Si vacancy near the interface in a HfO2/SiO2/Si(001) stack, in Si, 4.4 Å from interface 1 (upper Si(001) face in contact with SiO2), site coordinated by 4 Si by TASK (remark: one site in one model; shallow levels aren't counted; a nearby site is lower; a lower state of another sort isn't counted; the defect moves or rebonds away from this site; a broken-symmetry spin state) => stable defect charge at E_F − E_V = 0, with E_V that of Si 0.00 e, equilibrium defect charge for the Fermi level at E_C of Si -2 e